compound & symmetry & system & theory & remark & result \\
\hline
a-InGaZnO$_{4}$ obtained at a quenching rate of 270 K ps⁻¹ & - & Zn atom (bonded to 4 O at 1.89 to 2.11 Å) (the 2nd highest in coupling of 3 such), defect-free, quenched sample 8 & r2SCAN & such values missed their lab check; a learned potential made the glass & ⁶⁷Zn NQCC (C_Q) 27.1 MHz; η$_{Q}$ 0.53 \\
α-quartz SiO2(0001) with 9.7 F per nm² & - & etch step (*O)2SiF2 + CF2(g) → (*O)SiF2-CF2-*O (CF2 inserting into the Si-O back bond), 1.44 nm² cell & transition-state theory on RPBE//r2SCAN+rVV10 & r2SCAN+rVV10 missed its lab check on barriers & log10 of the rate of passage through the TS in s⁻¹ per free site from the gas-phase reactant at 1 Torr and 25 °C -21.9; log10 of the rate of passage through the TS in s⁻¹ per free site from the gas-phase reactant at 1 Torr and 250 °C -12.3; log10 of the rate of passage through the TS in s⁻¹ per free site from the gas-phase reactant at 1 Torr and 600 °C -7.0 \\
monoclinic hafnium(IV) oxide & P2$_{1}$/c & Co interstitial (Co$_\text{i}$), net spin 2 μB at charge +1 and 1 μB at charge 0, in a metastable form at charge 0 & r2SCAN & this method missed its lab check & trap level E$_{t}$ − E$_{v}$ (1+/0) 3.61 eV; trap depth E$_{c}$ − E$_{t}$ (1+/0) 0.98 eV \\
clean Si(001)-2×1 & - & band of the Si-O stretch of OH bonded to Si (mixed with the bend of OH bonded to Si; the lower in wavenumber of 2 such; one mode per cell) at the reacting site after the step H2O(g) → OH* + H* (at the two atoms of one dimer (bare Si and bare Si)), 2.4 nm² cell & rev-vdW-DF2 & the product may have lower forms & average length of the stretching bonds 1.675 Å \\
the reaction Pt(acac)* → Pt(CH3C(O)CHC(CH2)O)* + H* on Si-terminated PtSi(011) (axes b < a < c) & - & acac: acetylacetonate & rev-vdW-DF2 & this method puts whole depositions too far uphill & reaction energy for separately adsorbed reactants and products 0.00 eV \\
Ti_ads on the S surface of free-standing monolayer 2H-WSSe (Janus) & - & - & rev-vdW-DF2 & not checked against measurements & binding energy of the free neutral atom to the sheet (positive if bound) 3.29 eV \\
bare Ru(0001) slab & - & full inhibitor layer of dichlorodimethylsilane (bound by SiMe2Cl2 → SiC2H5Cl2* + ½ H2), 1.57 nm² cell, 2.5 molecules per nm² & r2SCAN+rVV10 & this method missed its lab check on layers' densities and losses; a denser layer of further products may form; a molecule has in effect broken & average ΔE of reaction per molecule -0.97 eV; reaction energy of re-inserting the least stable molecule into the layer -0.75 eV \\
bare Mo(110) slab & - & reaction RuCpEt(CO)2 → Ru(C5H5)Et(CO)* + CO* (RuCpEt(CO)2 = dicarbonyl(cyclopentadienyl)(ethyl)ruthenium), 1.12 nm² cell, gas at 10 Pa & transition-state theory on optB88-vdW//r2SCAN+rVV10 & r2SCAN+rVV10 missed its lab check on sticking probabilities & log10 k$_{fwd}$ (k$_{fwd}$ in s⁻¹, adsorbed reactant) at 250 °C 12.1 \\